Calculated properties

Crystal; Symmetry; Theory; E_f [eV atom⁻¹]
CrVGe2; Pbam, no. 55; DFT-r2SCAN; -0.08
PdOsLu; P1, no. 1; DFT-r2SCAN; -0.60